Calculated properties

PBEsol ΔSCF on r²SCAN+rVV10 geometries predicts that a surface Ge atom (bonded to 3 Ge, and to C of the adsorbate; 0.4 Å below the adsorbate-free surface's top heavy atom) beside the adsorbed product of the step InMe3 → InMe2* + Me* on clean Ge(100)-p(2×2) with buckled dimers (coverage 0.78 per nm²) (remark: its lab check passed, but had no case like this; a 3p hole stands in for the 3d one; the product may have lower forms) has a Ge 3d5/2 binding energy (referenced to the vacuum level of the adsorbate-free surface, calibrated to one measured line) of 33.87 eV and a Ge 3d5/2 BE shift from the substrate signal of 0.05 eV.